Mg6RhGa2 (space group P-62m, No. 189); r²SCAN; wavelength of the reflectance dip 420 nm; reflectivity at the dip 66 %
Sc4Rh2PdCu (space group R-3m, No. 166); r²SCAN; theoretical energy band gap 0.00 eV